Simulation summary

Crystal  System  Functional  Remark  Outward kinetic energy left to the Si(OH) once it has escaped (estimated after a recoil of 7.605 eV) [eV]  Outward kinetic energy left to the Si(OH) once it has escaped (estimated after a recoil of 8.288 eV) [eV]
Si0.5Ge0.5(100) terminated with OH on the Si and H on the Ge of every mixed Si–Ge dimer, in an alternating arrangement along the row  recoil ejection of Si(OH) from the surface, Si(OH) with 3 Si-Ge bonds to the surface given a translational kick straight out along the normal, its Si starting 2.10 Å under the highest atom, in a 1.22 nm² cell at 0 K  r²SCAN molecular dynamics  not checked against measurements  0.36  1.16